According to DFT-HSE06, an Al vacancy in the near-interface region of SiO2 on polar-face Al0.25Ga0.75N (5.8 Å into the Al0.25Ga0.75N from interface 1, the metal face, (0001), of Al0.25Ga0.75N against SiO2, at a site bonded to 4 N, Fermi level at the VBM of Al0.25Ga0.75N, against fcc Al) (remark: one site in one model; not converged with the cell's size; an unsure charge correction; a hybrid's energy for a metal is a doubtful reference; not checked against measurements) has a formation energy (q = -3) of 15.39 eV.
According to DFT-r2SCAN, an O atom (bonded to 3 In and 1 Zn; 2.90 Å from the defect) at an O vacancy holding one H (charge -1; as H on metal; the missing O was bonded to 3 In and 1 Zn; nearest metals In at 1.9 Å, In at 2.1 Å, In at 2.6 Å, Zn at 2.7 Å and In at 2.9 Å) in non-crystalline In-Zn oxide of metal composition In:Zn = 2:1 (remark: not checked against measurements; a learned potential made the glass; it may ionize in a larger cell; metals trap two of the electrons, and in HSE06 such forms are almost never as stable as charge +1; without the cell's charged background, about 0.2 eV higher per unit of positive charge; with the core hole its sign may differ) has an O 1s binding energy shift without final-state effects, relative to the O average in the defect-free film of -0.03 eV and an initial-state chemical shift of the O 1s XPS binding energy from the same atom's defect-free value of -0.22 eV.
At the rev-vdW-DF2 level, the band of the C-H stretch of CH bonded to two C and Ru (5 modes per cell) at the reacting site after the step O-H* + RuCp2 → O-Ru(C5H5)* + CpH on hydroxylated m-HfO2(-111) surface (OH coverage: 2.3 nm⁻² terminal, 2.3 nm⁻² bridging) (1.3 nm² per periodic cell) (remark: such values missed their lab check in r2SCAN+rVV10; the product may have lower forms) shows an intensity-weighted harmonic frequency ΣI_iω_i/ΣI_i of 3148 cm⁻¹.
According to DFT-r2SCAN, the F-F pair (F off-centre on a vacant Ru site) in Ru in P63/mmc (96-site supercell, 2.60 Å apart, on lattice sites 4.27 Å apart, sharing 3 host neighbours, each F beside 3 Ru) (remark: this method missed its lab check on indium's pairs in Cu and Ag; may include binding to the vacancy beside F) has an E_bind (> 0 attractive, < 0 repulsive) of 0.202 eV.
At the LAK on r²SCAN geometries level, an O atom (bonded to 2 Ga and 1 Zn; 2.76 Å from the defect) at an O vacancy with one H 2.4 Å away (charge -1; as H on metal; the missing O was bonded to 3 Ga; the metals nearest to the vacant site are Ga at 1.4 Å, Zn at 2.0 Å, Ga at 2.3 Å, Zn at 3.0 Å and Ga at 3.2 Å) in amorphous indium gallium zinc oxide with an atomic ratio of In:Ga:Zn = 1:2:1 (remark: such values missed their lab check; a learned potential made the glass; metals trap two of the electrons, and in HSE06 such forms are almost never as stable as charge +1) shows a ¹⁷O QCC (C_Q) of 4.87 MHz.
At the rev-vdW-DF2 level, outward diffusion of C at the stepped Rh(211) surface (1.4 C atoms/nm², from its most stable site up to 2.15 Å deep to that on the surface) (remark: this method missed its lab check) shows a ZPE-uncorrected overall barrier of 0.85 eV, a zero-point energy (ZPE) contribution to the activation barrier of -0.01 eV and a prefactor of the rate constant at 300 °C of 7e+12 s⁻¹.
According to rev-vdW-DF2, an ordered monolayer of the thiol C12H23F3S (R-SH → RS* + H*, R = 12,12,12-trifluorododecyl, H* on a surface anion) on unmodified GaN (10-10) surface (molecular coverage 3.04 nm⁻², 1 per periodic cell) (remark: this kind of calculation missed its lab check) has a monolayer thickness (top atom of the uncoated surface to top atom of the molecules, excluding H) of 11.0 Å.
At the r²SCAN+rVV10 level, one Kr atom in vitreous GeS2 (lowest-energy interstitial site of one cell, centre 3.19 Å from the nearest pristine host atom, shortest contact with the host Kr···Ge 3.41 Å, static configuration) (remark: a learned potential made the glass) shows a highest harmonic frequency from the guest-only partial Hessian of 70 cm⁻¹, a 2nd highest guest harmonic frequency in the frozen-host approximation of 50 cm⁻¹ and a 3rd largest harmonic wavenumber of the guest species with the host immobilized of 40 cm⁻¹.
At the DD-PBE0 on HSE06 geometries level, N_O–C_O in ordered Hf0.5Zr0.5O2 in Pc, No. 7 (polar orthorhombic phase, Hf and Zr in alternate (001) planes, charge 0, spin 1/2, on the O site with 2 Hf and 2 Zr at a mean 2.19 Å and the O site with 2 Hf and 2 Zr at a mean 2.19 Å, about C1 symmetry, nucleus: Hf with 6 O at 2.02 to 2.22 Å and 1 N at 2.41 Å, 3.63 Å from the atom with the most spin) (remark: the isotropic part lacks core polarization) shows a Hf-177 isotropic HFCC of 34.7 MHz and a ¹⁷⁷Hf dipolar HFC A_dip (A∥ = A_iso + 2A_dip) of 2.07 MHz.
According to PBEsol ΔSCF on r²SCAN geometries, Sn_Ga–Se_As in gallium arsenide (GaAs) (charge 0, atom: Se with 3 Ga at 2.46 Å and 1 Sn at 3.17 Å, part of the defect) (remark: such values missed their lab check, which had only other elements; one k-point can split like atoms by about 0.3 eV) has a Se 3d XPS chemical shift vs. Se on the As site (q = +1) of -1.05 eV.
At the DFT-r2SCAN level, an O atom (bonded to 2 In and 2 Zn at 1.93 to 2.21 Å) in amorphous indium gallium zinc oxide with an atomic ratio of In:Ga:Zn = 5:1:6 (undefected host, quenched structure no. 5) (remark: such values missed their lab check; a learned potential made the glass) shows a ¹⁷O QCC (C_Q) of 1.39 MHz and an asymmetry η_Q of the quadrupole coupling tensor of 0.25.
At the PBEsol on HSE06 geometries level, Ag_Mg in magnesium oxide (MgO) (charge 0, spin 1/2, about D4h symmetry, nucleus: Mg with 6 O at 2.08 to 2.10 Å, 4.22 Å from the atom with the most spin, mean of 2 alike) (remark: the isotropic part lacks core polarization) shows a ²⁵Mg Fermi contact term a_iso of -3.04 MHz and an anisotropic ²⁵Mg hyperfine coupling constant b (A∥ = a + 2b) of -0.49 MHz.
At the RPBE ΔSCF on r²SCAN+rVV10 geometries level, a surface Ti atom (bonded to 8 Si, and to N of the adsorbate; 0.1 Å above the adsorbate-free surface's top heavy atom; one of 2 alike) beside reacted TiCp(NMe2)3 (split into C6H18N3Ti (on Si and Ti) and C5H5 (on Ti)) on bare C54-TiSi2(001) (coverage 0.64 per nm²) (remark: its lab check passed, but had no case like this; the thin slab distorts; the surface is metastable, as it has a lower form; other products may be lower) shows a XPS chemical shift of Ti 2p3/2 from the substrate component of 0.68 eV.
According to RPBE on rescaled r²SCAN geometries, Br trapped at a vacancy of Au in AuAl2 in Fm-3m (Br next to 8 Al, including the vacancy's formation, Br taken from Br2 gas, removed Au referred to the pure element) (remark: not checked against measurements) has a solution energy E_sol excluding zero-point energy of 3.17 eV and a ZPE-corrected solution energy (ZPE from r2SCAN) of 3.17 eV.
According to PBEsol at r²SCAN's lattice, H_i–C_As in cubic boron arsenide (charge 0, C3v symmetry, local vibrational mode: the 3rd highest of 9, shared by the defect's H and C, 2-fold degenerate) has a harmonic wavenumber for a supercell of 64 lattice sites with single-k-point sampling of 827 cm⁻¹.
According to PBEsol on HSE06 geometries, a Si vacancy with added 2 H (charge 0; 2.1 Å into the 4H-SiC from the interface; nearest its centre are H at 0.8 Å, H at 0.9 Å and C at 1.8 Å) in a stack of SiO2-covered 4H-SiC(11-20) (remark: atoms' shifts narrowly missed their lab check; one small model of the interface) has a defect-induced initial-state C 1s CLS of a single atom at 3.7 Å from the centre of the defect of -0.03 eV.
At the r²SCAN ΔSCF on r²SCAN+rVV10 geometries level, a Si atom (in C6H16NSi; bonded to 2 H and N, and to O of the surface) of reacted SiH3(NiPr2) (split into C6H16NSi (on O) and H (on Zn)) on hydroxylated wurtzite ZnO(0001), with 5.6 bridging OH per nm² (coverage 0.92 per nm²) (remark: not checked against measurements; the slab has an unscreened polarization field; other products may be lower) shows a ΔBE(Si 2p3/2) vs. Si bonded to 3 H and N in SiH3(NiPr2)(g) of -2.08 eV, a ΔE_i of the Si 2p3/2 level w.r.t. Si bonded to 3 H and N in gaseous SiH3(NiPr2) of -0.70 eV and a ΔE_FS for Si 2p3/2 relative to Si bonded to 3 H and N in gaseous SiH3(NiPr2) of -1.38 eV.
At the HISS level, P_Si–Mg_Si in low quartz (silica) (total spin moment of 0 μB in the +1 charge state and 1 μB in the 0 charge state, with a metastable structure in the 0 charge state) (remark: it has rearranged away from the named sites; a lower electronic state was found; one vibration describes it poorly; from an extrapolated curve; such barriers missed their lab check, and real ones can be far lower) shows a height of the crossing point above the initial-state minimum in the configuration coordinate diagram, electron capture at q = +1 of 0.08 eV.
At the optB88-vdW on rev-vdW-DF2 geometries level, an ordered monolayer of the phosphonic acid C8H19O3P (R-PO(OH)2 → RPO3H* + H*, R = octyl, H* on a surface anion) on clean α-Al2O3(1-102) surface (molecular coverage 2.74 nm⁻², 2 per periodic cell) (remark: not checked against measurements; protons moved, so the layer isn't quite the equation's product) shows a per-molecule reaction energy ΔE_r (from the uncoated surface and gaseous reactant, ΔE_r < 0 favorable) of -4.92 eV.
According to PBE0-D3(BJ)//ωB97X-D3(BJ), the gas-phase dissociative ionization e⁻ + Cu(acac)(thf) → Cu(acac) + THF⁺ + 2 e⁻ (acac: acetylacetonato, thf: tetrahydrofuran) (remark: not checked against measurements) has a thermochemical threshold E_th(0 K) of 9.92 eV.
At the r²SCAN on r²SCAN+rVV10 geometries level, the reaction La-O + HBr → La-Br + H-O of one molecule with one La-O bond in vitreous LaAlO3 (one typical site: 2.36 Å bond, attacked La with 8 O neighbors, leaving O with 4 La neighbors, angles to the bond 106°, 106° and 112°) (remark: the same calculation in r2SCAN+rVV10 missed its lab check on reaction energies; a learned potential made the glass; other bonds change too; the search is unsure in glasses with a metal; the molecule falls apart with no barrier; the attacked bond doesn't fully break; includes a lasting rearrangement of the glass) shows an energy of reaction from the separated gas molecule and glass, negative when energetically favored of 1.25 eV.
At the ωB97X-D3(BJ) level, gaseous MgCp2 shows a magnitude of the dipole moment of 0.00 D.
According to DFT-PBEsol, randomly distributed substitutional Ru on W sites in tungsten carbide (WC) in P-6m2, No. 187 (2.9 defects per 100 lattice sites, i.e. 6% of the W sublattice) has a DOS at E_F of 0.12 states/(eV atom).
At the LAK on r²SCAN geometries level, an O atom (bonded to 1 In and 2 Ga; 3.42 Å from the defect) at an O vacancy (charge +2; the missing O was bonded to 1 In, 1 Ga and 2 Zn; nearest metals Ga at 2.2 Å, Zn at 2.2 Å, Zn at 2.3 Å, In at 2.5 Å and Zn at 2.9 Å) in amorphous indium gallium zinc oxide with an atomic ratio of In:Ga:Zn = 1:3:6 (remark: such values missed their lab check; a learned potential made the glass) shows a ¹⁷O QCC (C_Q) of 4.07 MHz.
According to TASK, an O vacancy near the amorphous Al2O3/β-Ga2O3(-201) interface (1.0 Å into the a-Al2O3 from interface 2) (remark: one site in one model; one charge is only metastable; a lower structure may be missing; the same calculation in HSE06 missed its lab check) has a charge transition level (CTL) +2/+1 with the β-Ga2O3 VBM set to zero of 4.42 eV.
According to optB88-vdW//rev-vdW-DF2, the reaction CoCp(CO)2(g) + 2 SiH4(g) → CoSi2(s) + CH3CCH(g) + C2H2(g) + 2 CO(g) + 7/2 H2(g) (remark: this method missed its lab check, putting depositions too far uphill) has a reaction energy from total electronic energies of 3.43 eV, a Gibbs reaction energy at 200 °C, all gases at 1 bar each of 0.23 eV, a Gibbs reaction energy at 300 °C, all gases at 1 bar each of -0.38 eV and a Gibbs reaction energy at 400 °C, all gases at 1 bar each of -0.99 eV.
According to DD-RSH-CAM, interstitial W in alpha-MoO3 in Pnma (remark: a lower state may be missing; spin-orbit coupling matters here, and is left out; less sure for a partly filled d or f shell; this method missed its lab check) has a (3+/4+) defect level above the top of the valence band of 2.54 eV, a (3+/4+) defect level below the bottom of the conduction band of 2.12 eV, a (2+/3+) defect level above the top of the valence band of 3.04 eV and a (2+/3+) defect level below the bottom of the conduction band of 1.62 eV.
At the r²SCAN+rVV10 level, the etch step (*GeH)(*Si)2SiH + H2O2(g) → (*Si)2SiH(OH) + *GeH(OH) (H2O2 breaking the Si-Ge dimer bond) on hydrogen-passivated Si0.5Ge0.5(100)-2×1 surface with a single H bonded to every dimer atom (1.22 nm² surface cell, reaction at Si breaking its 2.46 Å bond, initial-state bond distances 1.49 Å (H), 2.35 Å (Si), 2.36 Å (Si) and 2.46 Å (Ge)) (remark: one random arrangement of the alloy) shows a Δμ_⊥ per cell (outward positive, post-step minus pre-step surface, any gas product gone) of -0.01 e Å.
At the HSE06 on r²SCAN geometries level, a Ga atom (bonded to 4 O; to 5 O without the defect; 2.43 Å from the defect) at an O vacancy (charge +2; the missing O was bonded to 1 In, 2 Ga and 1 Zn; nearest metals In at 2.0 Å, Ga at 2.3 Å, Zn at 2.4 Å, Ga at 2.4 Å and In at 2.7 Å) in amorphous indium gallium zinc oxide with an atomic ratio of In:Ga:Zn = 1:3:2 (remark: such values missed their lab check; a learned potential made the glass; includes a lasting rearrangement of the glass) shows a ⁷¹Ga quadrupolar coupling constant C_Q of 20.1 MHz.
At the DFT-r2SCAN level, Mg_i in alpha-gallium oxide in R-3c, No. 167 (q = +2) shows a Mg self-force constant along the softest principal axis of 14.0 eV/Å², an intermediate principal value of the onsite force-constant tensor Φ_ii of the magnesium atom of 14.0 eV/Å² and an on-site force constant of Mg along the stiffest direction of 28.0 eV/Å².
At the rev-vdW-DF2 level, COOH(ads) on Ir(111) at a preadsorbed hfac coverage of 1.9 nm⁻² (1.61 nm² cell, hfac: hexafluoroacetylacetonate) shows a q_Bader(ads) of -0.18 e, a work function shift upon adsorption of 0.03 eV and a highest unscaled harmonic adsorbate frequency ω_max of 3047 cm⁻¹.
According to DFT-r2SCAN, polar orthorhombic (Pca21) HfO2 with Al on 6.25% of the cation sites and Nb on 6.25% of the cation sites ((001) film at 0% biaxial strain, one quasi-random Hf28Al2Nb2O64 cell, uniform polarization reversal with oxygen crossing the cation planes, through Pbcm) (remark: the same calculation in r2SCAN+rVV10 missed its lab check; real films switch at far lower fields) has a theoretical intrinsic coercivity from the steepest slope of the polarization-reversal path, forward of 17.7 MV/cm and an E_c,int from the path's maximum slope, backward direction of 18.6 MV/cm.